Calculated properties

1. pristine TiN(100), reaction C2H5O* → C2H4 + O* + H* at a full inhibitor layer of ethanol (bound by EtOH → C2H5O* + ½ H2; 6.7 per nm²), supercell area of 1.78 nm²: r2SCAN+rVV10 interatomic distance across the newly formed H–N bond in the relaxed product 1.03 Å
2. wz-CoO(0001) with 5.7 bridging OH nm⁻², as a model of the native oxide on cobalt, reaction O-H* + Mo(NtBu)2(NMe2)2 → O-Mo(NtBu)(NHtBu)(NMe2)2* (Mo(NtBu)2(NMe2)2 = bis(tert-butylimido)bis(dimethylamido)molybdenum), supercell area of 1.40 nm²: r2SCAN+rVV10 interatomic distance across the newly formed H–N bond in the relaxed product 1.02 Å, interatomic distance across the newly formed Mo–O bond in the relaxed product 1.98 Å
3. clean tetragonal W2N(001) with a β-Mo2N-type structure, reaction Ru(EtCp)2 → C14H17Ru* + H* (by C-H scission, with the H going to the surface's N; Ru(EtCp)2 = bis(ethylcyclopentadienyl)ruthenium), supercell area of 1.46 nm²: r2SCAN+rVV10 (remark: the slab has a lower form) interatomic distance across the newly formed H–N bond in the relaxed product 1.02 Å